Computed values

Q: What does PBEsol give for B2 HfIr?
A: The magnetic moment is 0.00 μB per atom.